Computed values

r²SCAN predicts that an In atom (bonded to 5 O; 3.43 Å from the defect) at interstitial H (charge -1; as H on metal; nearest metals Zn at 1.7 Å, Ga at 1.7 Å, Ga at 3.1 Å, In at 3.4 Å and In at 3.4 Å) in amorphous InGaZnO4 (remark: such values missed their lab check, which had only other elements; a learned potential made the glass; usually not the lowest form at this charge; includes a lasting rearrangement of the glass) has a ¹¹⁵In quadrupolar coupling constant C_Q of 250 MHz and an EFG tensor asymmetry of 0.44.